Relaxed structures from a DFT study of CO adsorbed on AlN(0001), with three F for every four top Al atoms

They can include metastable forms and reference structures, such as a clean host or a free molecule. Learned potentials proposed many of the starting structures, and made any amorphous part.

A slab (Al48CF9H9N48O), relaxed in r2SCAN+rVV10 with the first 57 atoms held:
116
Lattice="10.7517 0 0 -5.3759 9.3113 0 0 0 28" pbc="T T F"
H 1.787 0.009 5
H -0.885 1.552 5
H 1.787 3.095 5
H 7.163 3.113 5
H 4.49 4.655 5
H 1.787 6.216 5
H 7.163 6.198 5
H -0.885 7.759 5
H 1.787 9.302 5
N 7.169 0.002 6.022
N 4.48 1.552 6.022
N 9.854 1.552 6.023
N 1.793 3.105 6.023
N 7.169 3.102 6.022
N -0.896 4.656 6.022
N 4.478 4.656 6.023
N -3.583 6.209 6.022
N 1.793 6.206 6.023
N -0.898 7.759 6.023
N 4.48 7.759 6.022
N -3.583 9.309 6.023
Al 3.621 0.064 6.586
Al 0.896 1.552 6.617
Al 6.199 1.552 6.586
Al 3.621 3.04 6.586
Al -1.755 3.167 6.586
Al 0.823 4.655 6.586
Al 6.272 4.656 6.617
Al -1.755 6.144 6.586
Al 3.621 6.271 6.586
Al 0.896 7.759 6.617
Al 6.199 7.759 6.586
Al 3.621 9.248 6.586
N 3.584 0 8.481
N 8.96 0 8.481
N 0.896 1.552 8.481
N 6.272 1.552 8.481
N -1.792 3.104 8.481
N 3.584 3.104 8.481
N 0.896 4.656 8.481
N 6.272 4.656 8.481
N -1.792 6.207 8.481
N 3.584 6.207 8.481
N -4.48 7.759 8.481
N 0.896 7.759 8.481
Al 1.792 0 9.069
Al 7.168 0 9.069
Al -0.896 1.552 9.069
Al 4.48 1.552 9.069
Al 1.792 3.104 9.069
Al 7.168 3.104 9.069
Al -0.896 4.656 9.069
Al 4.48 4.656 9.069
Al -3.584 6.207 9.069
Al 1.792 6.207 9.069
Al -0.896 7.759 9.069
Al 4.48 7.759 9.069
N 4.489 1.544 10.945
N 1.795 3.091 10.941
N 7.163 3.094 10.948
N -0.931 4.647 10.937
N 4.478 4.648 10.929
N -3.581 6.239 10.918
N 1.785 0.021 10.961
N -0.895 1.566 10.993
N 1.802 6.202 10.951
N -0.867 7.76 10.954
N 4.471 7.759 10.962
N 1.794 9.293 10.977
Al 3.594 3.09 11.546
Al 0.869 4.644 11.486
Al 6.28 4.68 11.48
Al -1.797 6.219 11.536
Al 8.964 0.002 11.612
Al 6.272 1.538 11.584
Al 0.898 1.567 11.625
Al 8.932 3.112 11.621
Al 3.601 6.192 11.577
Al 0.917 7.733 11.61
Al -4.488 7.776 11.572
Al -1.789 9.309 11.556
N 0.815 4.622 13.313
N 6.295 4.742 13.294
N 3.606 3.075 13.428
N -1.8 6.247 13.401
N -4.494 7.791 13.445
N -1.775 9.288 13.423
N 8.97 0.005 13.503
N 6.272 1.534 13.477
N 3.623 6.131 13.477
N 0.924 1.617 13.553
N 8.865 3.149 13.562
N 0.941 7.656 13.551
Al 1.835 3.227 13.996
Al 7.001 3.179 14.022
Al 4.587 4.561 14.027
Al -0.92 4.714 14.044
Al 1.837 6.006 14.025
Al -3.585 6.242 14
Al -0.894 7.749 13.993
Al 1.807 0.003 14.096
Al 4.474 1.519 14.095
Al -0.915 1.584 14.149
Al 4.483 7.739 14.1
Al 1.808 9.289 14.127
F 5.609 3.571 15.282
F 2.314 4.576 15.273
F -0.502 5.159 15.619
F 7.273 5.952 15.64
F 4.255 1.336 15.734
F 4.356 7.522 15.741
F -3.463 9.108 15.74
F -0.911 1.71 15.801
F 1.594 9.241 15.775
C -1.049 7.854 16.112
O -1.091 7.869 17.226

A slab (Al48CF9H9N48O), relaxed in r2SCAN+rVV10 with the first 57 atoms held:
116
Lattice="10.7517 0 0 -5.3759 9.3113 0 0 0 28" pbc="T T F"
H 1.787 0.009 5
H -0.885 1.552 5
H 1.787 3.095 5
H 7.163 3.113 5
H 4.49 4.655 5
H 1.787 6.216 5
H 7.163 6.198 5
H -0.885 7.759 5
H 1.787 9.302 5
N 7.169 0.002 6.022
N 4.48 1.552 6.022
N 9.854 1.552 6.023
N 1.793 3.105 6.023
N 7.169 3.102 6.022
N -0.896 4.656 6.022
N 4.478 4.656 6.023
N -3.583 6.209 6.022
N 1.793 6.206 6.023
N -0.898 7.759 6.023
N 4.48 7.759 6.022
N -3.583 9.309 6.023
Al 3.621 0.064 6.586
Al 0.896 1.552 6.617
Al 6.199 1.552 6.586
Al 3.621 3.04 6.586
Al -1.755 3.167 6.586
Al 0.823 4.655 6.586
Al 6.272 4.656 6.617
Al -1.755 6.144 6.586
Al 3.621 6.271 6.586
Al 0.896 7.759 6.617
Al 6.199 7.759 6.586
Al 3.621 9.248 6.586
N 3.584 0 8.481
N 8.96 0 8.481
N 0.896 1.552 8.481
N 6.272 1.552 8.481
N -1.792 3.104 8.481
N 3.584 3.104 8.481
N 0.896 4.656 8.481
N 6.272 4.656 8.481
N -1.792 6.207 8.481
N 3.584 6.207 8.481
N -4.48 7.759 8.481
N 0.896 7.759 8.481
Al 1.792 0 9.069
Al 7.168 0 9.069
Al -0.896 1.552 9.069
Al 4.48 1.552 9.069
Al 1.792 3.104 9.069
Al 7.168 3.104 9.069
Al -0.896 4.656 9.069
Al 4.48 4.656 9.069
Al -3.584 6.207 9.069
Al 1.792 6.207 9.069
Al -0.896 7.759 9.069
Al 4.48 7.759 9.069
N 4.5 1.568 10.918
N 1.79 3.069 10.923
N -0.92 4.646 10.918
N 4.476 4.681 10.936
N 7.148 6.224 10.936
N -0.865 7.744 10.923
N 1.787 0 10.955
N -0.883 1.555 10.997
N 7.17 3.101 10.97
N 1.794 6.212 10.955
N 4.478 7.762 10.997
N 1.783 9.301 10.997
Al 3.588 3.118 11.496
Al 0.885 4.633 11.461
Al 6.263 4.671 11.548
Al -1.806 6.211 11.497
Al -1.766 9.309 11.461
Al 8.958 0.004 11.625
Al 0.917 1.54 11.638
Al 6.262 1.553 11.597
Al -1.788 3.113 11.597
Al 3.572 6.208 11.628
Al 0.896 7.735 11.638
Al -4.474 7.77 11.627
N 3.591 3.133 13.334
N 0.843 4.561 13.268
N -1.821 6.216 13.335
N -1.683 9.31 13.268
N 6.257 4.681 13.403
N 8.946 0.024 13.524
N 6.226 1.58 13.528
N -1.793 3.158 13.529
N 0.974 1.533 13.589
N 3.541 6.185 13.554
N 0.874 7.683 13.589
N -4.439 7.786 13.554
Al 4.366 1.576 13.963
Al 1.863 3.179 14.008
Al 7.137 3.157 14.02
Al -0.86 4.766 13.962
Al -0.997 7.735 14.008
Al -0.868 1.572 14.133
Al 4.487 4.61 14.073
Al 1.693 5.989 14.133
Al -3.548 6.179 14.073
Al 4.478 7.763 14.132
Al -3.345 9.288 14.133
Al 1.761 9.297 14.133
F 3.172 1.398 15.313
F 2.204 4.457 15.306
F -0.109 5.712 15.313
F -2.273 8.08 15.306
F 4.868 4.001 15.616
F 7.537 5.546 15.617
F 6.953 0.11 15.792
F -0.883 1.792 15.792
F 4.508 7.711 15.796
C 7.205 3.041 16.137
O 7.238 2.984 17.251
